Calculated properties

Q: What does MVS give for LiMgTlO3 (space group Imm2)?
A: The electron effective mass m* is 0.29 m_0.

Q: What does r2SCAN+D3(BJ) give for trigonal I1 P1 Te1 (space group #156)?
A: The direction-averaged hole mass m_h (harmonic mean) is 0.425 m_0.

Q: What does DFT-PBEsol give for tetragonal Au1 Ni1 Pd1 Ti1 (space group #119)?
A: The min. optical phonon freq. at Γ (imag. as negative) is 151.2 cm-1, the phonon-limited basal-plane resistivity at 300 K is 11.83 μΩ·cm, the phonon-limited electrical resistivity ρ_c at 300 K is 9.042 μΩ·cm, the electron-phonon coupling strength λ is 0.153 and the conduction-electron mean free path at 300 K is 14.01 nm.

Task: estimate the DFT-PBEsol result for CdZn3Hg2S5Se (space group Cm) (+3.6% biaxial strain in the (001) plane, other dimensions held) (remark: without LO-TO splitting).
Answer: highest phonon wavenumber at q = 0 (without LO–TO splitting) 288 cm-1

Task: estimate the MACE-MPA-0 (machine-learned potential) result for tetragonal Al1 Ni1 Pt2 (space group #123).
Answer: min. optical phonon freq. at Γ (imag. as negative) 95.71 cm-1

Task: estimate the r2SCAN+SOC result for hexagonal Au2 Mg1 Ti1 (space group #194) (at the lattice parameters of MgScAu₂).
Answer: DOS within ~0.2 eV of E_F 0.677 states/eV per atom

Q: What does GW (G0W0 from HSE06) give for tetragonal ordered PbS₀.₄Se₀.₆ (space group #139)?
A: The theoretical minimum direct band gap is 0.789 eV.

Q: What does DFT (LDA) give for cristobalite-type boron arsenate (+2.4% biaxial strain parallel to (110), zero out-of-plane strain)?
A: The E_strain is 5.968 meV per atom and the average in-plane normal stress (+ tensile, − compressive) is 3.545 GPa.

Q: What does DFT-r2SCAN give for M'-YTaO4 (space group P2/c) (-1.5% biaxial strain in the (010) plane, other dimensions held)?
A: The E_strain is 8.043 meV per atom and the average in-plane normal stress (+ tensile, − compressive) is -7.234 GPa.

Task: estimate the DFT-r2SCAN result for orthorhombic Hf2 Mo1 Nb3 (space group #65).
Answer: DOS within ~0.4 eV of E_F 1.072 states/eV per atom, Γ-point frequency of the computational cell's topmost phonon branch 211.2 cm-1 and mixing enthalpy with respect to Cmmm Hf₅Mo and Cmmm Nb₅Mo 44.12 meV per atom

Q: What does PET-OMAD-S (machine-learned potential) give for tetragonal Pb1 Se2 Sr1 (space group #123) (remark: without LO-TO splitting)?
A: The highest phonon wavenumber at q = 0 (without LO–TO splitting) is 151 cm-1.

Task: estimate the r2SCAN+D3(BJ) result for trigonal S2 Se4 Sn1 Zr2 (space group #156) (uniaxially strained by -2.4% along [112̄0]).
Answer: min. optical phonon freq. at Γ (imag. as negative) 21.04 cm-1

Task: estimate the DFT-r2SCAN result for MgPbSSe (space group P4/mmm) (remark: without LO-TO splitting).
Answer: highest phonon wavenumber at q = 0 (without LO–TO splitting) 188 cm-1

Q: What does PBEsol+D3 give for Mg2CdHgTe4 (space group I-4)?
A: The E_f is -0.48 eV per atom.

Task: estimate the GW (G0W0 from PBEsol) result for tetragonal As1 Ge1 V1 (space group #107).
Answer: theoretical band gap 0.00 eV

Q: What does DFT (LDA) give for tetragonal Co3 Fe2 Mn1 (space group #123) (remark: doubtful: it includes the strain energy of another functional's geometry)?
A: The E_f is 0.01 eV per atom.

Q: What does BEEF-vdW give for rhombohedral Al1 B6 Zr2 (space group #166)?
A: The longitudinal wave velocity of the polycrystalline aggregate is 9.524 km s⁻¹, the polycrystalline transverse sound velocity is 5.997 km s⁻¹ and the Debye temperature from elastic constants is 918.0 K.

Task: estimate the DFT-r2SCAN result for orthorhombic germanium(IV) sulfide (space group #43) (+1.5% shear deformation between [001] and [010]).
Answer: E_strain 0.175 meV per atom and shearing stress 0.093 GPa

Q: What does TASK give for trigonal Nb1 P2 Sb2 Ti3 (space group #156) (uniaxially strained by +3% along [0001])?
A: The DOS within ~0.2 eV of E_F is 0.405 states/eV per atom.

Q: What does DFT-PBEsol give for cubic gallium orthoniobate (space group #216) (uniaxially strained by +1.5% along [110])?
A: The E_strain is 0.891 meV per atom and the uniaxial stress σ (positive in tension) is 0.771 GPa.

Task: estimate the DFT-PBEsol result for Cu2SiSe3 (space group Cc).
Answer: E_f -0.27 eV per atom

Task: estimate the WC result for tetragonal Au1 Ca1 Sb1 Sr1 (space group #119).
Answer: Γ-point frequency of the computational cell's topmost phonon branch 189.9 cm-1

Q: What does TM give for trigonal C1 N5 Ti2 W4 (space group #156) (remark: doubtful: it includes the strain energy of another functional's geometry)?
A: The E_f is -0.65 eV per atom.

Q: What does r2SCAN+D3(BJ) give for AlCl3 (space group R-3) (at 6 GPa)?
A: The theoretical minimum direct band gap is 6.172 eV.